Relaxed structures from a DFT study of interstitial Si near the interface of Si4O5N2 on Si(001)

They can include metastable forms and reference structures, such as a clean host or a free molecule. Learned potentials proposed many of the starting structures, and made any amorphous part.

A periodic cell (H6N22O54Si155), relaxed in r2SCAN:
237
Lattice="11.5491 0 0 0 11.5491 0 -0.5436 -0.5228 28.8671" pbc="T T T"
O 10.914 7.3 0.152
O 3.299 11.331 0.293
O 0.392 11.358 0.273
Si 9.298 3.848 0.543
Si 10.298 11.424 0.474
Si 2.196 3.561 0.634
O 5.132 6.028 0.56
Si 4.562 7.541 0.624
Si 4.941 11.256 0.597
Si 5.196 3.283 0.804
Si 9.467 7.455 0.987
Si 2.263 7.597 0.986
Si 1.842 11.359 1.092
Si 9.554 1.794 1.783
O 5.542 8.074 1.813
Si 9.544 9.589 1.935
Si 5.461 5.243 2.005
Si 1.785 5.533 1.991
Si 5.477 1.456 2.11
Si 1.83 1.832 2.208
Si 9.372 5.52 2.202
Si 5.524 9.667 2.257
Si 1.809 9.431 2.351
Si 7.573 1.726 3.23
Si 11.343 1.866 3.384
Si 7.377 5.616 3.377
Si 11.395 5.565 3.399
Si 7.605 9.662 3.358
Si 3.639 5.568 3.474
Si 11.329 9.465 3.487
Si 3.688 1.729 3.604
Si 3.678 9.574 3.711
Si 7.473 3.66 4.688
Si 7.483 7.618 4.668
Si 7.568 -0.057 4.786
Si 11.36 3.711 4.83
Si 3.684 7.52 4.842
Si 11.341 7.506 4.782
Si 11.349 11.457 4.756
Si 3.683 3.695 4.883
Si 3.628 11.455 5.025
Si 9.381 3.714 6.114
Si 9.387 7.541 6.099
Si 5.627 7.566 6.15
Si 1.653 -0.104 6.226
Si 5.645 -0.111 6.192
Si 9.458 -0.094 6.161
Si 1.729 3.691 6.203
Si 5.629 3.684 6.178
Si 1.721 7.541 6.154
Si 9.418 1.817 7.524
Si 1.725 5.636 7.545
Si 5.632 5.636 7.516
Si 9.386 5.635 7.497
Si 1.69 9.482 7.502
Si 5.603 9.491 7.518
Si 9.42 9.487 7.471
Si 1.703 1.794 7.582
Si 5.609 1.784 7.559
Si 3.633 9.506 8.833
Si 3.665 1.773 8.886
Si 7.512 1.776 8.917
Si 11.324 1.817 8.901
Si 3.683 5.641 8.879
Si 7.51 5.645 8.92
Si 11.32 5.633 8.872
Si 7.518 9.499 8.881
Si 11.33 9.496 8.859
Si 3.641 -0.152 10.237
Si 11.312 -0.122 10.229
Si 3.674 3.693 10.235
Si 7.508 3.7 10.25
Si 3.64 7.605 10.213
Si 11.323 7.583 10.209
Si 7.498 -0.15 10.291
Si -0.189 3.716 10.263
Si 7.504 7.596 10.259
Si 5.537 -0.153 11.637
Si 1.698 -0.106 11.563
Si 9.43 -0.148 11.648
Si 1.762 3.692 11.612
Si 5.586 3.702 11.608
Si 9.426 3.663 11.59
Si 1.697 7.554 11.561
Si 9.437 7.62 11.604
Si 5.551 7.67 11.591
Si 9.477 5.63 12.822
Si 5.529 5.709 12.838
Si 1.746 5.628 12.944
Si 1.683 9.51 12.87
Si 1.725 1.77 13.009
Si 5.568 1.765 12.989
Si 9.435 1.769 13.014
Si 5.593 9.534 13.108
Si 9.431 9.507 13.055
Si 7.515 5.771 14.027
Si -0.217 5.467 14.239
Si 3.69 5.733 14.307
Si 3.529 9.514 14.315
Si -0.197 1.726 14.397
Si 7.488 1.719 14.359
Si 3.667 1.826 14.382
Si -0.142 9.435 14.368
Si 7.544 9.619 14.514
Si 7.352 3.847 15.272
Si -0.079 7.389 15.529
Si 7.559 7.536 15.582
Si 3.626 3.822 15.715
Si -0.15 -0.21 15.769
Si -0.257 3.618 15.801
Si 3.784 -0.038 15.857
Si 7.651 -0.02 16.043
Si 3.824 7.457 16.022
Si 2.556 9.397 16.403
Si 9.089 3.858 16.745
Si 5.653 4.413 16.788
Si 9.526 7.081 16.767
Si 1.742 0.296 17.02
H 1.644 1.8 17.027
Si 1.716 4.314 17.05
Si 5.865 6.742 16.975
Si 1.682 6.78 16.962
Si 5.64 -0.049 17.336
N 9.329 5.424 17.41
Si 9.722 -0.044 17.457
O 8.332 2.762 17.785
O 5.445 10.113 18.246
O 6.054 3.931 18.342
O 1.392 7.634 18.34
N 5.693 1.333 18.448
N 9.799 7.631 18.406
O 9.506 10.23 18.442
O 10.277 1.114 18.515
O 6.34 6.934 18.528
Si 6.933 2.592 18.618
O 1.999 3.702 18.553
Si 9.741 6.005 18.948
Si 1.871 -0.062 19.344
Si 9.413 8.934 19.41
O 11.172 5.451 19.472
N 3.587 -0.127 19.599
O 3.45 8.63 19.607
Si 4.457 9.913 19.552
Si 1.844 8.325 19.729
Si 4.567 1.299 19.794
Si 7.183 7.051 19.905
Si 10.892 1.313 20.026
N 1.069 1.477 19.958
Si 1.945 3.026 20.034
N 7.829 8.661 20.01
N 1.209 9.965 20.019
O 7.432 2.32 20.124
N 8.525 5.915 20.126
N 3.509 2.507 20.565
O 7.583 -0.31 20.799
Si 0.472 5.692 20.843
O 1.381 7.1 20.779
O 10.398 9.012 20.751
O 5.435 9.691 20.824
O 10.626 -0.023 20.887
O 10.162 2.489 20.881
O 1.351 4.28 20.982
H 6.184 6.833 20.951
Si 7.041 9.736 21.066
Si 7.071 1.173 21.239
Si -0.073 10.181 21.157
N 5.391 1.141 21.35
Si 9.035 5.629 21.735
N 10.763 5.844 22.04
H 2.928 0.505 22.08
Si 3.9 1.601 22.07
O 8.631 4.14 22.219
Si 9.271 2.662 22.252
O 8.024 1.633 22.461
O 8.117 6.681 22.559
O 7.347 9.263 22.6
O 0.573 10.37 22.644
Si 7.246 7.809 23.311
O 5.656 7.426 23.352
O 10.207 2.451 23.542
O 3.954 2.052 23.637
H 1.249 4.705 23.746
Si 10.969 6.153 23.722
O 10.804 7.74 24.063
Si 1.022 10.889 24.142
H 7.083 4.376 24.328
N 0.873 5.459 24.306
O 3.235 8.09 24.316
O 2.528 -0.068 24.357
O 9.656 5.526 24.463
O 0.067 0.552 24.607
Si 4.716 7.513 24.668
Si 3.589 1.043 24.904
Si 10.504 1.672 24.922
N 7.845 7.746 24.915
N 0.884 9.484 25.105
N 7.115 4.95 25.16
Si 8.39 6.083 25.313
Si 10.911 8.757 25.328
O 4.926 0.279 25.404
O 4.606 6.029 25.355
O 9.796 9.92 25.41
Si 2.204 8.504 25.521
O 9.219 0.93 25.574
N 5.384 8.624 25.801
O 11.016 2.791 25.958
Si 1.356 5.555 25.959
Si 7.065 8.835 26.02
N 7.279 10.558 26.001
O 3.032 1.953 26.12
Si 5.735 5.147 26.152
O 1.818 7.084 26.204
Si 8.906 11.024 26.215
O 2.483 4.475 26.387
Si 5.941 -0.075 26.636
O 2.965 9.39 26.627
O 10.883 7.921 26.709
N 5.099 3.674 26.776
N 8.872 6.158 26.939
Si 3.406 3.289 27
N 0.009 5.263 27
Si 4.457 9.109 27.148
O 6.501 1.302 27.285
Si -0.391 3.621 27.33
O 6.293 6.04 27.401
Si 10.461 6.518 27.416
O 7.454 8.389 27.54
O 9.226 11.023 27.809
Si 6.082 2.756 27.908
Si 7.624 6.802 27.936
N 5.103 10.545 27.859
O 0.723 2.831 28.181
O 4.372 7.895 28.195
O 9.888 3.595 28.295
O 7.43 3.459 28.456
H 1.2 7.325 28.499
N 3.19 2.986 28.712

A periodic cell (H6N22O54Si155, charge -2), relaxed in r2SCAN:
237
Lattice="11.5491 0 0 0 11.5491 0 -0.5436 -0.5228 28.8671" pbc="T T T"
O 10.911 7.302 0.149
O 3.293 11.337 0.275
O 0.399 11.357 0.25
Si 9.296 3.844 0.543
Si 10.305 11.426 0.481
Si 2.197 3.569 0.642
O 5.129 6.032 0.556
Si 4.558 7.544 0.621
Si 4.934 11.26 0.6
Si 5.19 3.286 0.814
Si 9.466 7.462 0.994
Si 2.262 7.606 0.99
Si 1.841 11.366 1.086
Si 9.553 1.793 1.779
O 5.548 8.087 1.794
Si 9.545 9.598 1.939
Si 5.46 5.246 2.005
Si 1.782 5.541 1.991
Si 5.477 1.456 2.108
Si 1.827 1.839 2.204
Si 9.371 5.521 2.197
Si 5.527 9.676 2.256
Si 1.812 9.443 2.353
Si 7.571 1.74 3.22
Si 11.342 1.876 3.381
Si 7.374 5.626 3.374
Si 11.392 5.58 3.396
Si 7.605 9.67 3.359
Si 3.638 5.578 3.472
Si 11.332 9.477 3.491
Si 3.687 1.74 3.6
Si 3.683 9.585 3.713
Si 7.468 3.674 4.693
Si 7.486 7.628 4.672
Si 11.352 -0.079 4.762
Si 7.572 -0.042 4.784
Si 11.36 3.727 4.828
Si 3.683 7.531 4.848
Si 11.342 7.519 4.788
Si 3.681 3.707 4.882
Si 3.632 -0.082 5.026
Si 9.379 3.744 6.111
Si 9.387 7.562 6.102
Si 1.657 -0.09 6.232
Si 5.648 -0.094 6.195
Si 9.461 -0.077 6.163
Si 1.728 3.712 6.205
Si 5.623 3.707 6.184
Si 1.72 7.558 6.162
Si 5.627 7.582 6.152
Si 9.421 1.845 7.51
Si 5.626 5.654 7.521
Si 9.397 5.661 7.495
Si 1.694 9.496 7.511
Si 5.603 9.508 7.519
Si 9.423 9.505 7.474
Si 1.706 1.815 7.582
Si 5.609 1.804 7.56
Si 1.727 5.653 7.551
Si 3.638 9.525 8.848
Si 3.666 1.796 8.891
Si 7.522 1.802 8.909
Si 11.32 1.851 8.894
Si 3.683 5.667 8.893
Si 7.517 5.671 8.912
Si 11.324 5.667 8.884
Si 7.521 9.518 8.883
Si 11.333 9.516 8.87
Si 3.642 -0.128 10.246
Si 11.306 -0.088 10.216
Si 3.679 3.716 10.244
Si 7.516 3.729 10.244
Si 3.646 7.627 10.235
Si 11.344 7.609 10.235
Si 7.503 -0.121 10.278
Si -0.179 3.747 10.269
Si 7.512 7.616 10.26
Si 1.684 -0.055 11.55
Si 5.552 -0.125 11.625
Si 9.428 -0.144 11.636
Si 1.767 3.73 11.623
Si 5.598 3.732 11.609
Si 9.43 3.679 11.591
Si 1.711 7.602 11.596
Si 9.44 7.63 11.606
Si 5.564 7.694 11.6
Si 9.483 5.641 12.832
Si 5.526 5.736 12.857
Si 1.685 9.595 12.877
Si 1.743 1.808 13.015
Si 5.574 1.799 12.979
Si 9.442 1.769 13.002
Si 1.757 5.665 12.967
Si 9.432 9.508 13.059
Si 5.586 9.565 13.089
Si 7.516 5.775 14.042
Si 3.55 9.821 14.235
Si 7.496 1.716 14.349
Si -0.212 5.46 14.255
Si 3.699 5.793 14.346
Si -0.198 1.708 14.386
Si 3.685 1.952 14.379
Si -0.134 9.423 14.375
Si 7.533 9.609 14.51
Si 7.347 3.836 15.27
Si -0.039 7.374 15.546
Si 7.547 7.534 15.605
Si 3.603 3.89 15.717
Si -0.154 -0.226 15.765
Si 3.739 0.08 15.779
Si -0.266 3.577 15.794
Si 7.639 -0.032 16.032
Si 3.785 7.3 16.19
Si 2.699 9.293 16.3
Si 9.087 3.839 16.733
Si 5.652 4.389 16.781
Si 9.539 7.069 16.754
Si 1.746 0.265 16.991
Si 1.677 6.69 17.02
Si 5.864 6.691 17.001
H 1.475 1.76 17.055
Si 1.666 4.27 17.07
Si 5.593 -0.05 17.279
Si 9.714 -0.06 17.443
N 9.336 5.406 17.408
O 8.331 2.746 17.787
O 5.407 10.103 18.197
O 6.044 3.899 18.345
N 5.688 1.302 18.445
O 1.349 7.589 18.37
N 9.809 7.607 18.409
O 9.517 10.211 18.44
O 10.259 1.089 18.527
Si 6.927 2.565 18.604
O 2 3.642 18.564
O 6.357 6.889 18.553
Si 9.748 5.983 18.94
Si 1.866 -0.09 19.308
Si 9.427 8.914 19.401
O 11.17 5.421 19.487
Si 4.445 9.893 19.514
N 3.579 -0.152 19.604
O 3.441 8.606 19.593
Si 1.834 8.3 19.724
Si 4.564 1.268 19.785
Si 7.201 7.03 19.911
Si 10.888 1.285 20.024
N 1.062 1.441 19.972
Si 1.938 2.986 20.04
N 7.843 8.641 20.007
N 1.208 9.941 20.018
O 7.428 2.298 20.118
N 8.54 5.896 20.134
N 3.505 2.474 20.575
O 7.589 -0.33 20.798
Si 0.481 5.668 20.846
O 1.39 7.076 20.803
O 10.401 8.991 20.756
O 5.439 9.667 20.78
O 10.618 -0.045 20.9
O 10.162 2.465 20.886
O 1.353 4.252 20.993
H 6.215 6.825 20.973
Si 7.039 9.716 21.043
Si -0.07 10.162 21.15
Si 7.069 1.151 21.227
N 5.391 1.11 21.348
Si 9.045 5.609 21.735
N 10.769 5.822 22.049
H 2.939 0.464 22.093
Si 3.901 1.567 22.064
Si 9.267 2.641 22.247
O 8.633 4.124 22.227
O 8.018 1.615 22.457
O 8.129 6.658 22.574
O 7.329 9.242 22.585
O 0.576 10.353 22.645
Si 7.244 7.792 23.301
O 5.654 7.404 23.355
O 10.195 2.438 23.547
O 3.952 2.035 23.63
H 1.302 4.757 23.725
Si 10.969 6.144 23.723
O 10.796 7.734 24.059
Si 1.021 10.877 24.136
H 7.087 4.373 24.329
N 0.875 5.46 24.314
O 3.232 8.076 24.317
O 2.523 -0.078 24.367
O 9.664 5.518 24.478
O 0.062 0.539 24.602
Si 4.716 7.505 24.669
Si 3.587 1.037 24.901
Si 10.505 1.663 24.923
N 7.841 7.743 24.909
N 0.882 9.473 25.103
N 7.116 4.948 25.159
Si 8.391 6.082 25.313
Si 10.908 8.749 25.324
O 4.924 0.273 25.403
O 4.606 6.023 25.36
O 9.794 9.913 25.412
Si 2.203 8.497 25.523
O 9.222 0.922 25.582
N 5.382 8.622 25.794
O 11.027 2.779 25.957
Si 1.357 5.552 25.965
Si 7.063 8.833 26.013
N 7.277 10.556 25.998
O 3.033 1.952 26.115
Si 5.738 5.141 26.156
O 1.825 7.079 26.215
Si 8.906 11.017 26.223
O 2.485 4.472 26.384
Si 5.939 -0.079 26.638
O 2.967 9.394 26.617
O 10.886 7.913 26.703
N 5.1 3.669 26.774
N 8.869 6.161 26.938
Si 3.407 3.285 27.002
N 0.006 5.259 26.997
Si 4.456 9.108 27.147
O 6.497 1.3 27.282
Si -0.391 3.614 27.33
O 6.296 6.039 27.399
Si 10.459 6.514 27.417
O 7.45 8.388 27.532
O 9.223 11.012 27.812
Si 6.077 2.752 27.918
Si 7.625 6.804 27.941
N 5.101 10.541 27.857
O 0.728 2.837 28.181
O 4.363 7.884 28.177
O 9.879 3.586 28.279
O 7.431 3.458 28.443
H 1.196 7.341 28.506
N 3.19 2.988 28.708

A periodic cell (H6N22O54Si155, charge +2), relaxed in r2SCAN:
237
Lattice="11.5491 0 0 0 11.5491 0 -0.5436 -0.5228 28.8671" pbc="T T T"
O 10.917 7.283 0.164
O 0.399 11.344 0.293
O 3.31 11.323 0.317
Si 10.305 11.411 0.478
Si 2.201 3.547 0.638
Si 9.299 3.838 0.555
O 5.157 6.016 0.585
Si 4.577 7.526 0.642
Si 4.952 11.245 0.605
Si 5.203 3.27 0.808
Si 9.468 7.438 0.991
Si 2.274 7.579 0.991
Si 1.85 11.344 1.104
Si 9.562 1.781 1.792
O 5.537 8.058 1.852
Si 9.553 9.573 1.937
Si 5.475 5.22 2.019
Si 1.793 5.518 2
Si 5.489 1.446 2.122
Si 1.84 1.819 2.218
Si 9.377 5.507 2.217
Si 5.532 9.657 2.268
Si 1.821 9.412 2.357
Si 7.587 1.712 3.242
Si 11.353 1.851 3.389
Si 7.388 5.596 3.399
Si 11.405 5.551 3.404
Si 7.618 9.647 3.363
Si 3.648 5.55 3.482
Si 11.339 9.448 3.488
Si 3.7 1.716 3.612
Si 3.686 9.564 3.721
Si 7.492 3.639 4.711
Si 7.489 7.606 4.671
Si 7.579 -0.073 4.795
Si 11.379 3.695 4.835
Si 3.706 7.505 4.841
Si 11.355 7.491 4.783
Si 11.362 11.441 4.757
Si 3.7 3.678 4.893
Si 3.641 11.444 5.036
Si 9.413 3.697 6.134
Si 1.742 7.528 6.145
Si 9.398 7.524 6.093
Si 1.744 3.679 6.212
Si 5.643 3.666 6.195
Si 5.641 7.55 6.161
Si 1.66 11.427 6.23
Si 5.659 11.414 6.2
Si 9.478 11.43 6.165
Si 9.426 1.786 7.538
Si 1.767 5.628 7.541
Si 5.65 5.62 7.528
Si 9.396 5.628 7.502
Si 1.73 9.462 7.498
Si 5.617 9.473 7.531
Si 9.421 9.463 7.472
Si 1.747 1.775 7.588
Si 5.625 1.758 7.565
Si 11.353 5.707 8.841
Si 11.355 9.402 8.82
Si 3.691 1.745 8.906
Si 7.525 1.748 8.926
Si 11.359 1.772 8.9
Si 3.704 5.638 8.897
Si 7.53 5.631 8.933
Si 3.652 9.482 8.855
Si 7.535 9.471 8.894
Si 3.711 3.674 10.23
Si 7.499 3.674 10.246
Si -0.17 3.771 10.23
Si 3.668 7.591 10.246
Si 3.679 -0.177 10.26
Si 7.501 -0.171 10.295
Si -0.173 7.582 10.283
Si 7.526 7.574 10.274
Si -0.177 11.3 10.251
Si 1.817 3.689 11.634
Si 5.6 3.687 11.637
Si 9.399 3.672 11.617
Si 1.758 7.555 11.645
Si 9.455 7.603 11.62
Si 5.584 7.656 11.609
Si 1.798 -0.211 11.688
Si 5.562 -0.178 11.673
Si 9.419 -0.196 11.68
Si -0.182 1.776 11.659
Si 9.492 5.63 12.867
Si 5.538 5.696 12.851
Si 5.562 1.752 13.008
Si 1.758 5.603 12.987
Si 1.823 1.746 13.118
Si 9.374 1.753 13.119
Si 1.808 9.434 13.104
Si 5.617 9.508 13.121
Si 9.451 9.47 13.1
Si 7.512 5.771 14.05
Si -0.207 5.431 14.269
Si 3.705 5.669 14.323
Si -0.147 9.402 14.415
Si -0.177 1.694 14.506
Si 7.404 1.714 14.46
Si 3.75 1.803 14.516
Si 3.722 9.448 14.544
Si 7.551 9.617 14.531
Si 7.324 3.868 15.308
Si -0.123 7.352 15.552
Si 7.535 7.539 15.605
Si -0.177 -0.273 15.843
Si 3.617 3.819 15.777
Si 3.741 -0.13 15.855
Si -0.262 3.624 15.868
Si 3.735 7.465 15.894
Si 7.618 -0.043 16.096
Si 9.06 3.849 16.774
Si 5.627 4.449 16.833
Si 9.487 7.075 16.801
H 1.731 1.661 17.031
Si 5.787 6.801 16.973
Si 1.686 6.879 16.959
Si 1.752 0.162 17.058
Si 1.71 4.372 17.102
Si 5.581 -0.063 17.356
N 9.297 5.416 17.423
Si 9.683 -0.051 17.51
O 8.297 2.739 17.78
O 1.367 7.851 18.242
O 5.367 10.085 18.234
N 5.65 1.332 18.445
O 6.049 3.942 18.364
N 9.774 7.622 18.429
O 10.253 1.112 18.538
O 6.299 6.968 18.517
O 9.468 10.215 18.47
Si 6.903 2.582 18.631
O 1.988 3.683 18.562
Si 9.708 5.993 18.97
Si 1.848 -0.068 19.403
Si 9.384 8.921 19.447
O 11.145 5.43 19.46
N 3.566 -0.12 19.625
O 3.415 8.649 19.576
Si 4.429 9.918 19.584
Si 1.806 8.363 19.714
Si 4.543 1.306 19.82
Si 7.14 7.043 19.913
N 1.049 1.471 19.968
N 7.797 8.648 20.031
Si 10.869 1.313 20.056
O 7.414 2.3 20.124
Si 1.929 3.022 20.055
N 8.487 5.903 20.133
N 1.186 9.979 20.076
N 3.49 2.511 20.586
O 1.357 7.085 20.687
O 7.559 -0.317 20.808
Si 0.446 5.685 20.833
O 10.374 9.01 20.776
O 5.413 9.687 20.84
O 10.595 -0.023 20.91
O 10.146 2.497 20.895
H 6.131 6.807 20.944
O 1.327 4.279 20.981
Si 7.02 9.731 21.094
Si -0.107 10.184 21.205
Si 7.057 1.166 21.258
N 5.375 1.145 21.363
Si 9.014 5.63 21.748
N 10.748 5.854 22.034
H 2.91 0.513 22.1
Si 3.888 1.604 22.099
O 8.618 4.14 22.232
Si 9.26 2.663 22.274
O 8.013 1.632 22.471
O 8.097 6.692 22.553
O 7.331 9.266 22.623
O 0.536 10.375 22.684
Si 7.234 7.808 23.331
O 5.646 7.425 23.365
O 10.201 2.443 23.556
O 3.952 2.047 23.663
Si 10.965 6.152 23.726
H 1.217 4.672 23.764
O 10.81 7.737 24.072
Si 1.014 10.888 24.179
H 7.079 4.363 24.338
N 0.866 5.45 24.308
O 3.23 8.091 24.334
O 2.525 -0.077 24.372
O 9.646 5.524 24.454
O 0.069 0.557 24.644
Si 4.708 7.507 24.684
Si 3.586 1.03 24.926
Si 10.495 1.669 24.942
N 7.842 7.736 24.929
N 0.882 9.48 25.134
N 7.111 4.941 25.166
Si 8.387 6.072 25.321
Si 10.91 8.75 25.343
O 4.924 0.266 25.42
O 4.599 6.022 25.368
O 9.794 9.913 25.419
Si 2.202 8.498 25.543
O 9.208 0.923 25.586
N 5.384 8.612 25.82
O 10.996 2.793 25.976
Si 1.354 5.544 25.963
Si 7.065 8.824 26.037
N 7.279 10.545 26.018
O 3.03 1.937 26.144
Si 5.732 5.139 26.158
O 1.812 7.072 26.213
Si 8.905 11.015 26.224
O 2.48 4.463 26.394
Si 5.944 -0.085 26.647
O 10.877 7.913 26.723
O 2.963 9.371 26.66
N 5.099 3.665 26.787
N 8.873 6.141 26.947
Si 3.406 3.28 27.006
N 0.013 5.254 27.013
Si 4.461 9.097 27.166
O 6.506 1.292 27.298
Si -0.391 3.616 27.346
O 6.291 6.027 27.412
Si 10.462 6.506 27.423
O 7.458 8.375 27.557
O 9.232 11.015 27.82
Si 6.088 2.747 27.909
Si 7.624 6.786 27.939
N 5.108 10.536 27.875
O 0.725 2.818 28.193
O 4.393 7.894 28.229
O 9.902 3.596 28.332
O 7.434 3.448 28.471
H 1.206 7.31 28.508
N 3.196 2.98 28.727

A periodic cell (H6N22O54Si155, charge +1, net moment 1 μB), relaxed in r2SCAN:
237
Lattice="11.5491 0 0 0 11.5491 0 -0.5436 -0.5228 28.8671" pbc="T T T"
O 10.917 7.289 0.161
O 3.311 11.329 0.318
O 0.402 11.353 0.29
Si 10.308 11.419 0.481
Si 2.201 3.559 0.643
Si 9.3 3.847 0.555
O 5.157 6.024 0.586
Si 4.577 7.535 0.644
Si 4.954 11.253 0.611
Si 5.202 3.283 0.814
Si 9.47 7.445 0.992
Si 2.276 7.587 0.997
Si 1.852 11.353 1.107
Si 9.564 1.791 1.788
O 5.548 8.068 1.843
Si 9.556 9.579 1.937
Si 5.477 5.234 2.027
Si 1.794 5.528 2.008
Si 5.492 1.457 2.122
Si 1.841 1.828 2.22
Si 9.379 5.515 2.219
Si 5.539 9.664 2.272
Si 1.822 9.421 2.361
Si 7.591 1.725 3.24
Si 11.351 1.861 3.388
Si 7.392 5.606 3.407
Si 11.405 5.56 3.412
Si 7.626 9.653 3.365
Si 3.65 5.562 3.49
Si 11.339 9.453 3.489
Si 3.702 1.725 3.613
Si 3.691 9.569 3.723
Si 7.502 3.649 4.718
Si 7.508 7.615 4.685
Si 11.354 11.448 4.75
Si 7.596 -0.063 4.788
Si 11.373 3.701 4.839
Si 11.353 7.5 4.793
Si 3.701 3.687 4.897
Si 3.703 7.516 4.856
Si 3.641 11.45 5.034
Si 9.41 7.534 6.124
Si 9.481 -0.105 6.174
Si 1.744 3.676 6.209
Si 5.646 3.672 6.195
Si 9.415 3.701 6.151
Si 1.736 7.539 6.16
Si 5.648 7.566 6.16
Si 1.654 11.435 6.215
Si 5.671 11.432 6.181
Si 1.719 5.626 7.54
Si 5.687 5.633 7.522
Si 9.421 5.631 7.527
Si 1.687 9.482 7.503
Si 5.648 9.496 7.518
Si 9.448 9.482 7.494
Si 1.695 1.773 7.58
Si 5.648 1.762 7.564
Si 9.454 1.792 7.555
Si 3.671 1.664 8.839
Si 3.688 5.632 8.835
Si 3.653 9.585 8.783
Si 7.542 1.755 8.935
Si 11.355 5.632 8.917
Si 7.548 9.498 8.903
Si 11.355 9.493 8.897
Si 11.358 1.774 8.955
Si 7.546 5.633 8.95
Si 3.743 3.557 10.209
Si 3.719 7.726 10.202
Si -0.18 -0.161 10.315
Si 3.664 -0.17 10.305
Si 7.53 -0.157 10.319
Si -0.193 3.699 10.281
Si 7.542 3.677 10.265
Si -0.191 7.587 10.255
Si 7.553 7.591 10.273
Si 3.216 5.631 11.284
Si 1.732 3.632 11.639
Si 9.437 3.64 11.629
Si 5.636 3.653 11.636
Si 1.71 7.594 11.65
Si 9.467 7.613 11.64
Si 5.624 7.707 11.621
Si 1.757 -0.168 11.688
Si 5.577 -0.159 11.668
Si 9.455 -0.153 11.691
Si 9.429 5.616 12.842
Si 5.462 5.703 12.815
Si 5.574 1.745 13.037
Si 1.75 1.736 13.1
Si 9.44 1.759 13.069
Si 1.663 5.59 13.119
Si 1.819 9.485 13.113
Si 5.637 9.545 13.14
Si 9.45 9.499 13.087
Si 7.468 5.79 14.039
Si 11.205 5.418 14.327
Si 7.484 1.729 14.408
Si 3.68 5.683 14.374
Si -0.154 9.419 14.411
Si -0.195 1.699 14.463
Si 3.686 1.812 14.46
Si 7.57 9.636 14.545
Si 3.73 9.466 14.553
Si 7.316 3.872 15.294
Si -0.134 7.37 15.552
Si 7.525 7.55 15.6
Si -0.184 -0.246 15.832
Si 3.738 -0.097 15.843
Si 3.608 3.799 15.783
Si -0.286 3.587 15.882
Si 3.735 7.491 15.919
Si 7.627 -0.007 16.085
Si 9.045 3.86 16.771
Si 5.62 4.45 16.824
Si 9.472 7.086 16.798
Si 1.746 0.171 17.049
H 1.722 1.67 17.045
Si 5.784 6.803 16.973
Si 1.677 6.88 16.953
Si 1.694 4.37 17.091
Si 5.583 -0.042 17.339
N 9.281 5.428 17.426
Si 9.68 -0.043 17.501
O 8.287 2.757 17.792
O 1.352 7.849 18.243
O 5.361 10.107 18.225
N 5.645 1.344 18.45
O 6.035 3.956 18.367
N 9.767 7.632 18.431
O 10.244 1.12 18.542
O 6.288 6.974 18.524
O 9.468 10.23 18.479
Si 6.892 2.599 18.633
O 1.975 3.703 18.566
Si 9.699 6.002 18.966
Si 1.842 -0.058 19.388
Si 9.381 8.933 19.445
O 11.135 5.438 19.463
N 3.558 -0.11 19.63
O 3.408 8.662 19.565
Si 4.424 9.932 19.57
Si 1.799 8.372 19.705
Si 4.536 1.315 19.817
Si 7.136 7.055 19.911
N 1.042 1.482 19.968
N 7.794 8.659 20.032
Si 10.864 1.322 20.052
O 7.399 2.319 20.132
Si 1.92 3.033 20.051
N 8.481 5.914 20.136
N 1.18 9.987 20.072
N 3.483 2.522 20.586
O 1.354 7.095 20.688
O 7.551 -0.305 20.813
Si 0.441 5.695 20.829
O 10.369 9.021 20.78
O 5.407 9.695 20.829
O 10.594 -0.01 20.918
O 10.14 2.504 20.897
O 1.321 4.289 20.986
H 6.135 6.823 20.951
Si 7.012 9.742 21.087
Si -0.11 10.193 21.2
Si 7.046 1.179 21.257
N 5.365 1.153 21.366
Si 9.01 5.64 21.746
N 10.745 5.864 22.034
H 2.896 0.527 22.104
Si 3.877 1.614 22.095
O 8.616 4.152 22.238
Si 9.253 2.671 22.272
O 8.003 1.643 22.473
O 8.097 6.698 22.562
O 7.319 9.276 22.62
O 0.536 10.379 22.683
Si 7.23 7.818 23.328
O 5.643 7.43 23.367
O 10.192 2.451 23.557
O 3.945 2.057 23.662
H 1.236 4.704 23.748
Si 10.962 6.162 23.723
O 10.806 7.747 24.071
Si 1.012 10.896 24.174
H 7.076 4.38 24.334
N 0.865 5.462 24.307
O 3.228 8.1 24.335
O 2.522 -0.068 24.376
O 9.647 5.535 24.46
O 0.065 0.564 24.64
Si 4.706 7.517 24.685
Si 3.583 1.041 24.925
Si 10.492 1.677 24.94
N 7.838 7.749 24.927
N 0.88 9.49 25.133
N 7.109 4.954 25.165
Si 8.385 6.085 25.319
Si 10.907 8.759 25.342
O 4.922 0.277 25.42
O 4.597 6.032 25.371
O 9.791 9.922 25.418
Si 2.199 8.507 25.544
O 9.208 0.932 25.589
N 5.381 8.623 25.82
O 11 2.798 25.976
Si 1.353 5.553 25.961
Si 7.062 8.835 26.037
N 7.276 10.556 26.019
O 3.029 1.947 26.145
Si 5.731 5.149 26.159
O 1.812 7.081 26.214
Si 8.904 11.024 26.226
O 2.479 4.472 26.392
Si 5.94 -0.075 26.649
O 10.876 7.922 26.721
O 2.961 9.382 26.659
N 5.098 3.675 26.787
N 8.87 6.154 26.945
Si 3.405 3.29 27.009
N 0.01 5.263 27.008
Si 4.458 9.107 27.168
O 6.501 1.302 27.299
Si -0.391 3.625 27.344
O 6.291 6.037 27.412
Si 10.46 6.514 27.421
O 7.455 8.385 27.556
O 9.234 11.02 27.82
Si 6.085 2.758 27.915
Si 7.624 6.796 27.942
N 5.106 10.544 27.876
O 0.726 2.833 28.194
O 4.386 7.898 28.224
O 9.898 3.607 28.324
O 7.434 3.458 28.468
H 1.209 7.313 28.512
N 3.195 2.992 28.728
